Calculated properties

PdSn6 (space group P4/mmm, No. 123) by SevenNet-l3i5 (machine-learned potential) (remark: doubtful: it relaxed to a cell whose proportions differ from the given one's by over 8%; without LO-TO splitting) -> ω_max(Γ) 121 1/cm
Cd5BeS3Te3 (space group Cm) by MACE-MPA-0 (machine-learned potential) (remark: without LO-TO splitting) -> ω_max(Γ) 418 1/cm
AgNaIn2Se4 (space group I-42m) by PBEsol (remark: without LO-TO splitting) -> ω_max(Γ) 216 1/cm
Ti3MoGa2 (space group Cmmm, No. 65) by PBEsol (remark: without LO-TO splitting) -> ω_max(Γ) 317 1/cm